First-principles data

LiKTe (P4/nmm), point defect Sb_Te by the study of a defect (r²SCAN+rVV10, against HSE06's band edges) → peak of the defect's emission 1.61 eV, defect's classical barrier to capture 1.46 eV